Relaxed structures from a DFT study of Sn on Si's site near the interface of SiO2 on Si0.75Ge0.25(001) strained to Si

They can include metastable forms and reference structures, such as a clean host or a free molecule. Learned potentials proposed many of the starting structures, and made any amorphous part.

A periodic cell (Ge40H12O138Si225Sn, charge -1, net moment 1 μB), relaxed in HSE06:
416
Lattice="10.8886 10.8886 0 -10.8886 10.8886 0 0.5327 0.1803 30.2467" pbc="T T T"
O -8.057 8.193 0.185
O 2.831 8.197 0.169
O -2.546 2.705 0.277
O -2.553 13.599 0.278
Si 1.677 7.098 0.606
Si -6.938 9.318 0.649
Si 3.954 9.318 0.636
Si -6.456 15.02 0.632
Si 4.423 15.001 0.648
Si 1.676 17.983 0.615
Si -9.597 12.161 0.73
Si 1.286 12.175 0.722
Si -3.42 7.376 0.783
Si -1.73 9.112 0.756
Si 7.266 12.446 0.772
Si -3.627 12.453 0.78
Si -3.422 18.261 0.784
Si -1.73 19.991 0.76
Si -1.432 3.777 0.855
Si -1.44 14.671 0.859
Si 2.845 5.427 1.856
Si 2.836 16.303 1.862
Si -2.559 5.518 1.986
Si -5.293 8.201 1.957
Si 0.105 8.2 1.97
Si 5.595 8.204 1.954
Si -8.06 10.915 1.989
Si 2.827 10.92 1.973
Si -2.564 16.408 1.993
Si 0.104 19.084 1.977
Si -2.584 10.849 2.11
Si 8.309 10.846 2.106
Si 5.692 13.643 2.06
Si -5.205 13.652 2.056
Si 0.075 2.618 2.19
Si 0.063 13.503 2.191
Si 1.528 4.077 3.32
Si -6.674 6.777 3.268
Si 4.218 6.784 3.269
Si 1.48 9.547 3.345
Si -6.673 12.291 3.327
Si 4.215 12.287 3.324
Si 1.519 14.959 3.325
Si -3.885 4.141 3.401
Si -1.179 6.806 3.379
Si -9.412 9.542 3.353
Si -4.023 9.549 3.414
Si 6.867 9.55 3.412
Si -3.891 15.031 3.403
Si -1.181 17.692 3.385
Si -1.265 12.173 3.525
Si 9.63 12.171 3.519
Si -8.013 8.164 4.665
Si -2.584 8.183 4.716
Si 2.878 8.171 4.662
Si -8.005 13.645 4.719
Si 2.882 13.642 4.717
Ge -5.347 16.337 4.747
Ge 5.542 16.332 4.745
Si -2.585 19.071 4.716
Si -2.571 2.75 4.782
Ge 0.156 5.411 4.757
Ge 0.134 10.82 4.838
Ge -5.374 10.912 4.787
Ge 5.514 10.909 4.784
Si -2.576 13.642 4.785
Ge 0.151 16.296 4.761
Ge 0.131 21.705 4.84
Ge -3.941 6.834 6.147
Ge 1.544 6.83 6.134
Si -6.728 9.5 6.135
Si 4.164 9.501 6.137
Ge 1.539 17.714 6.137
Si -1.216 4.056 6.169
Si -1.27 9.478 6.187
Ge -9.366 12.278 6.153
Ge -3.957 12.295 6.179
Ge 1.524 12.279 6.156
Ge 6.933 12.292 6.176
Si -1.22 14.946 6.176
Si -6.689 14.967 6.154
Si 4.196 14.964 6.152
Ge -3.938 17.724 6.151
Si -1.273 20.363 6.189
Si -2.578 5.418 7.515
Si 2.878 5.439 7.541
Si -5.347 8.192 7.525
Si 0.119 8.153 7.527
Si 5.545 8.194 7.529
Si -8.039 10.864 7.531
Si -2.591 10.881 7.543
Si 2.854 10.866 7.532
Si 8.295 10.875 7.545
Si 5.546 13.641 7.545
Si -2.577 16.311 7.523
Si 2.873 16.325 7.543
Si 0.113 19.037 7.532
Si 0.125 2.721 7.555
Si -5.339 13.647 7.55
Si 0.125 13.613 7.559
Si 1.519 4.06 8.882
Si -1.236 6.787 8.864
Si 4.207 6.827 8.906
Si -3.971 9.53 8.884
Si 1.483 9.509 8.88
Si 6.92 9.526 8.895
Si -6.704 12.267 8.862
Si -1.255 12.259 8.912
Si 4.186 12.266 8.869
Si 9.635 12.252 8.909
Si -3.934 14.967 8.896
Si 1.514 14.953 8.894
Si 6.951 14.961 8.887
Si -1.239 17.678 8.882
Si 4.199 17.717 8.903
Si 1.478 20.394 8.88
Si -2.593 8.154 10.202
Si -2.597 19.041 10.227
Ge 0.119 5.401 10.252
Si 2.849 8.192 10.27
Ge -5.363 10.909 10.26
Ge 0.107 10.857 10.284
Ge 5.531 10.909 10.269
Si -8.011 13.616 10.264
Si -2.592 13.631 10.295
Si 2.877 13.618 10.268
Si 8.29 13.621 10.284
Ge -5.309 16.326 10.288
Ge 0.117 16.294 10.275
Ge 5.571 16.32 10.274
Si 2.839 19.077 10.274
Ge 0.101 21.737 10.287
Si -1.292 9.463 11.626
Si 9.594 9.463 11.648
Si -1.238 4.057 11.67
Ge -3.912 6.824 11.67
Ge 1.51 6.784 11.665
Si -6.733 9.562 11.66
Si 4.163 9.56 11.668
Ge -9.363 12.247 11.666
Ge -4.001 12.298 11.702
Ge 1.518 12.259 11.676
Ge 6.896 12.294 11.715
Si -6.672 14.947 11.676
Si -1.241 14.955 11.702
Si 4.213 14.951 11.679
Ge -3.914 17.712 11.708
Ge 1.504 17.681 11.692
Si 0.124 2.705 13.018
Si 0.041 8.097 12.997
Si -5.341 8.224 12.961
Si 5.546 8.235 12.999
Si -2.66 10.808 12.971
Si 8.23 10.807 13.002
Si 0.138 13.612 13.049
Si 0.031 18.989 13.032
Si -2.552 5.423 13.06
Si 2.905 5.416 13.051
Si -8.047 10.883 13.117
Si 2.848 10.892 13.11
Si -2.555 16.313 13.111
Si 2.906 16.302 13.067
Si -5.366 13.664 13.155
Si 5.528 13.672 13.153
Si -1.295 12.174 14.239
Si 1.413 9.428 14.297
Si 9.621 12.165 14.257
Si 4.269 17.768 14.339
Si 1.407 20.326 14.326
Si 1.524 4.041 14.363
Si 4.251 6.872 14.353
Si -4.02 9.509 14.389
Si 6.879 9.509 14.439
Si 1.526 14.957 14.418
Si -1.251 6.782 14.474
Si -6.725 12.283 14.529
Si 4.162 12.297 14.525
Si -3.93 15.011 14.497
Si 6.986 15.029 14.469
Si -1.26 17.684 14.53
Si 10.872 10.732 15.628
Si 0.002 10.752 15.569
Si 2.797 8.154 15.68
Si -2.546 13.51 15.691
Si 8.369 13.545 15.669
Si 2.798 19.011 15.667
Ge 0.187 5.382 15.795
Ge 5.748 5.738 15.835
Ge -5.097 5.755 15.81
Si -2.631 8.206 15.768
Si 8.245 8.205 15.847
Si 2.981 2.954 15.88
Ge -5.34 10.87 15.868
Ge 5.555 10.92 15.878
Si 3.013 13.846 15.907
Ge 0.187 16.304 15.867
O 1.076 11.739 16.307
O -9.851 11.714 16.407
Si -0.815 3.583 16.976
Si 4.153 4.579 17.018
Si -0.839 14.469 16.96
Si 4.236 15.464 17.02
Si 1.792 6.572 17.084
Si -6.956 9.571 17.075
Si 3.944 9.612 17.077
Si -1.492 9.75 17.052
Si 9.379 9.758 17.145
Si -3.644 12.009 17.119
Si 7.257 12.087 17.113
Si 1.844 17.463 17.148
O 2.313 2.634 17.393
Si 0.809 12.892 17.415
O 2.316 13.506 17.407
Si 0.824 1.991 17.506
Ge 6.903 7.139 17.515
Ge -3.949 7.201 17.492
O 2.995 5.594 17.602
O -2.549 10.884 17.61
O 8.329 10.96 17.574
O 3.063 16.451 17.569
H -7.876 10.518 17.754
H 3.002 10.534 17.764
H -1.273 4.002 18.31
H -1.308 14.714 18.331
O -5.999 14.758 18.276
O 5.034 14.866 18.303
O 1.098 7.232 18.398
O -0.905 8.967 18.366
O -4.218 12.799 18.424
O 6.799 12.928 18.436
O 1.326 18.17 18.463
O -0.957 20.004 18.489
Si -5.55 8.589 18.613
Si 5.332 8.582 18.599
O 0.328 12.151 18.771
O 0.461 1.31 18.925
O -1.368 16.939 18.952
O -3.334 4.504 19.118
Si -0.255 7.695 19.135
Si -4.716 14.199 19.063
Si 6.328 14.327 19.086
O -3.494 15.242 19.079
O -1.287 6.437 19.175
Si -2.907 16.746 19.302
Si -2.864 6.046 19.371
O -5.028 9.925 19.437
O 5.938 9.898 19.394
Sn -0.208 18.549 19.644
O -6.006 7.535 19.79
O 4.737 7.614 19.792
Si 0.038 12.2 20.352
Si 0.087 1.581 20.472
O 0.152 8.197 20.618
O -5.201 13.965 20.57
O 5.852 14.09 20.596
O -1.552 12.174 20.723
O 9.382 12.287 20.747
O 0.545 3.091 20.787
O 0.975 19.78 20.766
Si -5.29 10.472 20.942
Si 5.775 10.462 20.904
O 0.704 13.55 20.9
O -3.132 17.099 20.9
O -3.097 6.321 20.969
O 0.672 10.836 20.968
O 4.786 11.732 21.023
O -6.357 11.677 21.071
O 3.132 3.005 21.32
O 3.286 13.868 21.279
Si -6.227 7.692 21.388
Si 4.662 7.776 21.402
O 7.225 10.872 21.433
O 1.725 5.259 21.545
O -3.888 11.038 21.493
O -10.027 11.441 21.456
Si -6.303 13.241 21.487
Si 4.767 13.284 21.469
Si -0.014 9.495 21.562
O 1.631 15.91 21.646
O -1.605 9.767 21.739
O 3.15 18.16 21.71
Si 1.706 3.641 21.755
O -5.876 9.223 21.798
O 5.13 9.273 21.798
Si -2.327 11.215 21.784
Si 8.728 11.247 21.813
Si 1.811 14.288 21.803
Si 0.417 20.805 21.829
O 3.142 7.508 21.868
O 9.659 9.929 21.86
O 5.587 6.713 22.176
O -5.275 6.721 22.256
Si -3.784 6.139 22.427
Si -3.83 16.968 22.353
Si 2.349 17.051 22.546
Si 2.411 6.271 22.59
O -3.932 15.423 22.847
O -3.833 4.594 22.923
O 0.658 9.233 22.994
O -5.756 13.445 23
O 5.266 13.474 22.998
O 1.271 3.225 23.251
O -2.169 11.836 23.262
O 8.694 11.928 23.273
O 1.523 13.776 23.305
O 0.903 20.421 23.337
O 3.494 5.357 23.371
O 3.433 16.22 23.411
O -3.092 17.807 23.531
O 1.323 17.783 23.54
O -3.034 6.995 23.585
O 1.388 6.827 23.699
Si -4.725 14.39 23.813
Si 6.236 14.439 23.86
H 1.811 3.472 24.005
H 1.974 14.185 24.048
Si 0.683 8.183 24.208
Si 0.688 19.099 24.23
O -0.866 18.775 24.43
O -3.723 13.435 24.642
O -0.794 7.798 24.665
Si -2.81 12.104 24.708
Si 8.083 12.132 24.735
O 7.202 13.49 24.738
Si 3.926 5.153 24.899
O -5.56 15.258 24.897
O 5.341 15.3 24.898
Si 3.917 16.045 24.922
Si -2.263 18.151 24.874
Si -2.254 7.245 24.978
O -3.691 10.809 25.164
O 7.18 10.835 25.154
O 1.456 8.839 25.444
O 2.736 4.243 25.534
O 4.062 6.584 25.614
O 2.759 15.108 25.574
O 4.04 17.478 25.635
O -1.576 12.376 25.718
O -2.065 16.772 25.722
O 1.336 19.36 25.678
O -2.153 5.832 25.777
O 7.925 8.378 25.833
O 9.325 12.336 25.753
O -2.941 8.375 25.921
O -5.444 8.839 25.98
O 5.426 8.858 25.982
H -8.111 10.536 26.042
Si 6.88 9.578 26.138
Si -4.003 9.571 26.168
H 2.932 10.717 26.252
O 0.776 2.686 26.386
O 0.77 13.579 26.4
Si -6.325 7.679 26.706
Si 4.54 7.69 26.689
Si -8.745 9.401 26.721
Si 2.19 9.534 26.697
Si 2.042 3.581 26.833
Si -0.717 2.237 26.867
Si -0.739 13.151 26.851
Si 2.041 14.459 26.863
O -1.501 3.618 27.22
Si -1.899 5.192 27.239
O -1.514 14.542 27.186
Si -1.885 16.127 27.193
O 3.235 8.428 27.302
O -7.595 8.432 27.367
O 6.939 10.197 27.645
O -7.745 13.54 27.552
O 3.13 13.518 27.59
O -3.968 10.209 27.664
O -5.568 15.066 27.659
O 5.308 15.051 27.672
O 1.624 4.777 27.823
O -5.449 6.845 27.796
O 5.392 6.867 27.806
O 1.085 9.995 27.789
O 1.624 15.661 27.843
O 1.132 20.867 27.845
O -0.693 6.035 27.947
O -0.687 16.942 27.944
O 5.381 12.347 27.995
O -5.512 12.364 28.006
O -3.272 16.309 27.996
O -0.525 1.189 28.095
O -3.263 5.35 28.082
O -0.573 12.093 28.076
Si -6.308 13.746 28.252
Si 4.581 13.722 28.265
Si -4.843 16.365 28.328
Si 6.046 16.337 28.352
Si -4.73 11.144 28.741
Si 6.174 11.129 28.725
Si 0.592 5.534 28.801
Si 0.116 10.804 28.796
Si 11.023 10.782 28.825
Si 0.588 16.431 28.806
O -0.971 9.773 29.426
O 9.918 9.753 29.427
O 1.408 6.726 29.522
O 5.13 10.202 29.549
O 1.407 17.621 29.527
H -3.169 7.316 29.597
O -5.773 10.219 29.565
H -3.163 18.199 29.597
O -3.658 11.84 29.718
O 7.239 11.832 29.707
O 4.421 14.027 29.848
O -6.491 14.064 29.831
O 0.035 4.473 29.872
O 0.021 15.374 29.876
O -5.064 16.252 29.938
H 2.385 2.362 29.977
H 2.382 13.304 30.008
O 5.789 16.252 29.955
O 0.935 11.292 30.095
O -9.973 11.26 30.15

A periodic cell (Ge40H12O138Si225Sn, charge -2), relaxed in HSE06:
416
Lattice="10.8886 10.8886 0 -10.8886 10.8886 0 0.5327 0.1803 30.2467" pbc="T T T"
O -8.055 8.194 0.178
O 2.837 8.194 0.16
O -2.542 2.698 0.265
O -2.552 13.598 0.274
Si 1.683 7.094 0.599
Si -6.932 9.315 0.644
Si 3.967 9.31 0.625
Si -6.442 15.009 0.629
Si 4.427 14.98 0.641
Si 1.679 17.981 0.606
Si -9.588 12.167 0.732
Si 1.295 12.172 0.717
Si -1.433 3.773 0.848
Si -3.419 7.374 0.785
Si -1.724 9.104 0.76
Si -3.62 12.445 0.777
Si 7.275 12.431 0.757
Si -3.415 18.262 0.782
Si -1.716 19.987 0.76
Si -1.441 14.672 0.856
Si 2.851 5.421 1.847
Si 2.84 16.297 1.85
Si -2.558 5.516 1.985
Si -5.292 8.202 1.96
Si 0.113 8.197 1.969
Si 5.6 8.203 1.954
Si -8.051 10.919 1.985
Si 2.842 10.921 1.961
Si -2.561 16.41 1.993
Si 0.113 19.082 1.98
Si -2.577 10.847 2.109
Si 8.317 10.844 2.104
Si -5.195 13.648 2.058
Si 5.701 13.632 2.052
Si 0.072 2.618 2.189
Si 0.067 13.505 2.182
Si 1.526 4.082 3.317
Si -6.676 6.777 3.265
Si 4.218 6.786 3.266
Si 1.486 9.554 3.336
Si -6.671 12.297 3.329
Si 4.218 12.289 3.321
Si 1.517 14.964 3.318
Si -3.887 4.141 3.398
Si -1.179 6.809 3.378
Si -9.408 9.55 3.352
Si -4.023 9.555 3.414
Si 6.868 9.555 3.41
Si -3.889 15.037 3.404
Si -1.181 17.697 3.386
Si -1.262 12.18 3.52
Si 9.627 12.178 3.522
Si -8.012 8.171 4.664
Si -2.582 8.191 4.715
Si 2.878 8.18 4.659
Si 2.881 13.648 4.71
Si -8.006 13.655 4.719
Ge -5.346 16.345 4.747
Ge 5.54 16.336 4.745
Si -2.585 19.08 4.717
Si -2.574 2.759 4.788
Ge 0.156 5.42 4.759
Ge 0.14 10.83 4.83
Ge -5.372 10.921 4.788
Ge 5.515 10.915 4.785
Si -2.572 13.651 4.783
Ge 0.152 16.302 4.76
Ge 0.132 21.716 4.843
Ge -3.944 6.846 6.146
Ge 1.54 6.846 6.133
Si -6.729 9.512 6.135
Si 4.159 9.513 6.139
Ge 1.533 17.726 6.136
Si -1.222 4.075 6.175
Si -1.269 9.497 6.181
Ge -9.371 12.295 6.157
Ge -3.958 12.311 6.177
Ge 1.52 12.293 6.154
Ge 6.925 12.304 6.18
Si -6.692 14.982 6.155
Si -1.223 14.958 6.176
Si 4.187 14.973 6.152
Ge -3.943 17.737 6.154
Si -1.277 20.376 6.191
Si -2.584 5.44 7.525
Si 2.878 5.462 7.543
Si -5.347 8.208 7.527
Si 0.118 8.178 7.526
Si 5.54 8.209 7.532
Si -8.042 10.879 7.531
Si -2.591 10.901 7.54
Si 2.847 10.883 7.534
Si 8.289 10.89 7.548
Si -5.339 13.665 7.549
Si 5.533 13.652 7.549
Si -2.579 16.325 7.524
Si 2.865 16.337 7.544
Si 0.108 19.049 7.533
Si 0.122 2.746 7.562
Si 0.121 13.628 7.56
Si 1.514 4.096 8.889
Si -1.244 6.828 8.868
Si 4.203 6.849 8.915
Si 1.477 9.533 8.889
Si 6.911 9.544 8.901
Si -3.973 9.556 8.882
Si -6.709 12.29 8.858
Si -1.263 12.282 8.916
Si 4.17 12.283 8.88
Si 9.624 12.276 8.906
Si -3.938 14.986 8.901
Si 1.5 14.972 8.898
Si 6.931 14.982 8.888
Si -1.245 17.692 8.887
Si 4.192 17.735 8.899
Si 1.473 20.409 8.878
Si -2.597 8.196 10.218
Si 8.283 8.168 10.229
Si 2.88 2.761 10.26
Ge 0.12 5.457 10.255
Ge 5.58 5.461 10.295
Si 2.849 8.224 10.281
Ge -5.367 10.935 10.257
Ge 0.096 10.882 10.29
Ge 5.516 10.924 10.278
Ge 10.982 10.871 10.275
Si 2.856 13.639 10.279
Si 8.272 13.645 10.279
Si -2.597 13.656 10.306
Ge 0.103 16.308 10.288
Ge 5.548 16.337 10.281
Si 2.833 19.091 10.272
Ge 1.517 1.391 11.644
Si -1.262 4.113 11.639
Si 9.593 9.484 11.636
Si -6.74 9.587 11.649
Si 4.216 4.086 11.685
Ge 1.503 6.842 11.69
Ge -3.936 6.858 11.66
Si -1.309 9.517 11.655
Si 4.161 9.578 11.701
Ge -4.017 12.33 11.706
Ge 1.49 12.288 11.691
Ge 6.873 12.321 11.716
Si -1.257 14.978 11.729
Si 4.175 14.983 11.695
Ge -3.91 17.726 11.723
Ge 1.499 17.699 11.693
Si 0.11 2.766 12.958
Si -2.571 5.471 13.046
Si -5.366 8.242 12.964
Si 0.04 8.17 13.032
Si 5.557 8.244 13.027
Si 8.222 10.829 12.982
Si -2.686 10.865 13.007
Si 0.026 19.011 13.02
Si 2.912 5.461 13.054
Si -8.053 10.919 13.093
Si 2.832 10.931 13.121
Si 0.111 13.631 13.083
Si 2.858 16.314 13.108
Si -5.361 13.7 13.173
Si 5.498 13.702 13.152
Si -2.553 16.348 13.152
Si 9.6 12.244 14.182
Si 1.494 4.09 14.319
Si -1.357 12.251 14.304
Si 4.227 17.804 14.348
Si 1.404 20.364 14.29
Si 4.27 6.878 14.398
Si -4.049 9.531 14.391
Si 1.397 9.515 14.359
Si 6.953 15.079 14.443
Si -1.275 6.833 14.465
Si 6.91 9.522 14.451
Si -6.741 12.31 14.515
Si 4.127 12.341 14.54
Si -3.922 15.029 14.544
Si 1.459 14.981 14.475
Si -1.193 17.685 14.55
Si 10.868 10.831 15.52
Si -0.038 10.855 15.624
Si 8.343 13.596 15.615
Si 2.803 8.193 15.68
Si 2.741 19.037 15.672
Si 2.942 3 15.819
Ge 0.163 5.425 15.763
Ge -5.133 5.775 15.807
Si -2.642 8.249 15.78
Si 8.34 8.242 15.847
Ge 5.55 10.947 15.835
Si -2.537 13.606 15.833
Ge 5.77 5.738 15.918
Ge -5.378 10.881 15.862
Si 2.956 13.874 15.945
Ge 0.061 16.201 15.986
O 1.035 0.91 16.319
O 0.927 11.987 16.298
Si -0.857 3.63 16.933
Si 4.086 4.592 17.028
Si 7.227 12.139 17.049
Si 4.188 15.505 17.033
Si 1.759 6.62 17.057
Si -6.99 9.582 17.073
Si 4.036 9.58 17.072
Si -1.523 9.801 17.093
Si 9.433 9.898 17.081
Si -3.71 12.034 17.123
Si 1.752 17.47 17.118
O 2.261 2.715 17.336
Si 0.789 2.046 17.443
Ge 7.103 7.096 17.536
Ge -3.966 7.206 17.484
O 8.301 11.021 17.515
O 2.279 13.583 17.461
O 2.945 5.636 17.588
O -2.618 10.904 17.63
Si 0.745 13.018 17.555
Si -1.116 14.498 17.557
O 3.035 16.523 17.55
H -7.891 10.533 17.774
H 3.123 10.469 17.847
H -1.329 4.043 18.264
O -6.262 14.638 18.303
O 4.985 14.936 18.337
O 1.048 7.279 18.362
O -0.967 8.998 18.415
O -4.417 12.73 18.423
O 6.744 12.974 18.363
O 1.224 18.185 18.427
O -0.704 20.337 18.401
H -1.776 13.559 18.55
Si 5.468 8.534 18.565
Si -5.586 8.569 18.602
O -1.384 15.837 18.586
O 0.465 12.037 18.83
O 0.44 1.36 18.857
O -3.836 15.256 18.978
Si -0.291 7.712 19.136
Si -4.942 14.121 19.054
Si 6.275 14.339 19.079
O -3.378 4.506 19.159
O -1.311 6.443 19.173
Si -2.76 16.456 19.198
Si -2.888 6.048 19.377
O 5.988 9.862 19.408
Sn -0.481 18.582 19.426
O -5.04 9.87 19.462
O 4.793 7.556 19.703
O -6.055 7.496 19.761
Si 0.066 1.448 20.418
Si 0.067 12.119 20.383
O 0.158 8.164 20.625
O -5.332 13.901 20.592
O 5.807 14.001 20.575
O -1.529 12.048 20.719
O 9.359 12.176 20.703
O -2.844 16.742 20.84
O 0.519 2.922 20.89
Si 5.758 10.395 20.92
O 0.666 13.498 20.948
O 0.666 19.402 20.885
O -3.089 6.319 20.986
Si -5.264 10.374 20.984
O 4.731 11.638 21.047
O 0.709 10.784 21.058
O -6.339 11.561 21.172
Si 4.764 7.644 21.316
O -10.065 11.188 21.273
O 3.256 13.796 21.309
Si -6.25 7.609 21.364
O -3.854 10.925 21.527
O 7.165 10.879 21.499
Si 4.737 13.202 21.47
O -7.814 13.696 21.501
O 1.745 5.108 21.593
Si 0.026 9.432 21.615
Si -6.324 13.124 21.581
O 1.607 15.859 21.649
O 3.117 18.13 21.705
O 3.26 7.319 21.799
O -5.831 9.108 21.826
O 5.164 9.148 21.773
O -1.56 9.691 21.846
Si -2.297 11.132 21.813
Si 8.688 11.217 21.827
Si 1.785 14.241 21.829
Si 0.3 20.621 21.804
Si 1.659 3.497 21.857
O 9.555 9.868 21.939
O 5.787 6.585 21.964
O -5.326 6.579 22.195
Si -3.661 16.796 22.242
Si -3.816 6.074 22.414
Si 2.319 17.014 22.532
Si 2.494 6.14 22.573
O -3.862 15.299 22.843
O -3.823 4.52 22.896
O 0.738 9.126 23.021
O 5.269 13.405 22.99
O -5.702 13.351 23.062
O -2.146 11.822 23.262
O 8.702 11.967 23.257
O 1.506 13.753 23.342
O 0.881 20.367 23.311
O 1.186 3.167 23.364
O 3.596 5.252 23.358
O 3.412 16.183 23.395
O -2.966 17.685 23.424
O -3.148 6.941 23.615
O 1.319 17.727 23.568
O 1.513 6.74 23.7
Si -4.669 14.319 23.842
Si 6.232 14.384 23.843
H 1.751 3.415 24.098
H 1.966 14.176 24.07
Si 0.704 8.039 24.199
Si 0.702 19.061 24.234
O -0.796 7.593 24.511
O -0.844 18.741 24.494
Si -2.757 12.063 24.722
Si 8.098 12.118 24.728
O -3.673 13.389 24.706
O 7.186 13.455 24.758
Si -2.251 18.077 24.822
Si 3.992 5.098 24.902
Si -2.267 7.17 24.949
O -5.489 15.212 24.92
O 5.336 15.265 24.865
Si 3.921 16.025 24.895
O 7.221 10.797 25.134
O -3.632 10.763 25.17
O 1.337 8.666 25.528
O 2.788 4.217 25.554
O 4.117 6.549 25.582
O 2.77 15.107 25.585
O 4.071 17.459 25.605
O 7.866 8.295 25.743
O -1.512 12.32 25.722
O 9.346 12.325 25.739
O -2.08 16.71 25.699
O 1.384 19.356 25.662
O -2.184 5.773 25.779
O -2.849 8.35 25.91
O -5.372 8.786 25.966
O 5.41 8.861 25.979
Si 6.889 9.537 26.103
H -8.073 10.534 26.053
H 2.864 10.593 26.125
Si -3.938 9.525 26.169
O 0.803 2.679 26.392
O 0.798 13.567 26.419
Si -6.283 7.645 26.683
Si 4.556 7.66 26.671
Si -8.702 9.385 26.714
Si 2.153 9.438 26.682
Si 2.076 3.562 26.847
Si -0.691 2.214 26.857
Si -0.706 13.122 26.858
Si 2.071 14.445 26.875
O -1.482 3.585 27.23
Si -1.885 5.157 27.24
O -1.506 14.502 27.182
Si -1.873 16.088 27.175
O -7.542 8.416 27.345
O 3.233 8.366 27.284
O 6.97 10.154 27.618
O -7.722 13.509 27.567
O 3.167 13.493 27.577
O -3.934 10.17 27.667
O -5.548 15.044 27.66
O 5.358 15.01 27.666
O 1.659 4.757 27.839
O -5.419 6.803 27.774
O 5.418 6.846 27.789
O 1.115 9.969 27.808
O 1.174 20.835 27.85
O -0.664 6.011 27.909
O 1.663 15.634 27.876
O -0.659 16.909 27.896
O -5.481 12.339 27.994
O 5.41 12.31 27.983
O -3.247 16.284 28.001
O -0.495 1.155 28.074
O -3.228 5.322 28.117
O -0.541 12.074 28.091
Si -6.278 13.718 28.254
Si 4.616 13.688 28.256
Si -4.821 16.345 28.323
Si 6.074 16.305 28.351
Si -4.703 11.117 28.733
Si 6.208 11.089 28.703
Si 0.609 5.523 28.792
Si 0.139 10.78 28.807
Si 11.059 10.759 28.817
Si 0.6 16.421 28.796
O 9.949 9.738 29.426
O -0.959 9.755 29.427
O 1.412 6.723 29.514
O 5.161 10.168 29.531
O 1.403 17.624 29.518
H -3.171 7.319 29.599
O -5.755 10.202 29.557
H -3.158 18.201 29.595
O -3.64 11.822 29.715
O 7.267 11.8 29.69
O -6.456 14.035 29.833
O 4.442 13.998 29.838
O 0.033 4.474 29.865
O 0.009 15.382 29.869
O -5.054 16.242 29.931
O 5.79 16.234 29.95
H 2.39 2.385 29.991
H 2.374 13.293 29.985
O -9.942 11.259 30.137
O 0.951 11.264 30.111
